r²SCAN ΔSCF run on amorphous InGaZnO4, O atom (neighbours Ga at 1.85 Å (which has 4 O), In at 2.19 Å (6 O), In at 2.23 Å (6 O), In at 2.63 Å (6 O); 3.93 Å from the defect) at an O vacancy (charge +2; the missing O was bonded to 2 Ga and 1 Zn; nearest metals Ga at 2.3 Å, Zn at 2.4 Å, Ga at 2.4 Å, Ga at 3.1 Å and In at 3.5 Å) (remark: not checked against measurements; a learned potential made the glass; without the cell's charged background, about 0.2 eV higher per unit of positive charge) finished: ΔBE(O 1s) relative to the O mean in the defect-free film = -0.10 eV
PBEsol ΔSCF on r²SCAN geometries run on monoclinic HfO₂, Nb_{Hf} center, charge +1, atom: O with 1 Nb at 1.93 Å and 2 Hf at 2.13 to 2.21 Å, 1.9 Å from the defect (remark: such values missed their lab check) finished: O 1s core-level shift relative to the same site in the perfect crystal = 0.62 eV, ΔEB(O 1s) relative to the perfect-crystal O site average = 0.38 eV
HSE06 ΔSCF on r²SCAN+rVV10 geometries run on α-cristobalite SiO2(101) with 4.9 single silanols per nm², O atom (in CH4InO; bonded to H and In; accepting an H bond from O) of the adsorbed product of the step O-InMe2* + H2O → O-InMe(OH)* + CH4 (earlier: InMe3 binds at O-H and loses Me as CH4), coverage 0.61 per nm² (remark: not checked against measurements; the product may have lower forms) finished: XPS chemical shift of O 1s vs. O bonded to 2 H in H₂O(g) = -2.56 eV